Q: What does r2SCAN give for LiReO4 (lithium perrhenate) [#2]?
A: The bulk modulus B is 29 GPa.

Q: What does r2SCAN give for RhMnLa2Si4 [#38]?
A: The bulk modulus B is 105 GPa.